First-principles data

| Crystal | System | Theory | Remark | Result |
|---|---|---|---|---|
| freestanding HfO₂ membrane with (1̄11) faces and 5 cation layers, derived from the monoclinic P21/c polymorph | biaxial strain ε = -1.5%, bare surfaces | one-shot HSE06 on r2SCAN+rVV10 orbitals and geometries | this method missed its lab check; the k-mesh can miss a band edge | ionization energy (IE) from the bulk VBM to the mean vacuum level of the two faces 8.18 eV |
| polar o-phase (Pca21) ZrO₂ (101) film with 8 layers of metal ions and vacuum on both sides | polar axis along c, 3 HF adsorbed on each surface per 37 Å² cell | one-shot HSE06 on r2SCAN+rVV10 orbitals and geometries | this method missed its lab check; it may have no barrier to the lower form; sensitive to the arrangement of H; only metastable; the k-mesh can miss a band edge | ionization energy from the bulk VBM at the positive polar surface 6.51 eV; bulk-referenced ionization potential of the negatively polarized surface 8.72 eV |
| polar o-phase (Pca21) Hf₀.₅Zr₀.₅O₂ (001) film with 5 layers of metal ions and vacuum on both sides | adsorbate-free, polar axis c, Hf and Zr ordered in alternate layers, +/− faces defined by the as-cleaved polarization | HSE06 on r2SCAN+rVV10 geometries | not checked against measurements; the film left that phase as it relaxed, and what it became depends on the search; the k-mesh can miss a band edge | IE (positive polar face) 8.09 eV; ionization potential (IP) of the negative polar face 8.05 eV; χ (P⁺ surface) 2.90 eV; electron affinity χ of the negatively poled surface 2.86 eV; calculated E_gap (counting any surface states) 5.18 eV |